Within r2SCAN+U shifted to the HSE06 gap, monoclinic CoV₂O₆ is found to have a nb(589 nm) of 2.42, a n(589 nm, E ⊥ ab) of 2.42 and a refractive index along the a axis at 589 nm of 2.71.

Within HSE, TlAgCu₂Br₄ (I222) is found to have a computed energy band gap of 3.32 eV.

Within r2SCAN+rVV10, K₂Bi₂SnS₆ (C2/m) is found to have a ⟨V_Bader⟩(K) of 21.9 Å3, a ⟨V_Bader⟩(Bi) of 22.1 Å3, a ⟨V_Bader⟩(Sn) of 14.7 Å3 and a ⟨V_Bader⟩(S) of 32.3 Å3.

Within r²SCAN, K₃(O₂)₂Cl (Immm) is found to have an electron effective mass along the a axis of 4.3 m_e and an electron mass parallel to the b-axis of 15 m_e.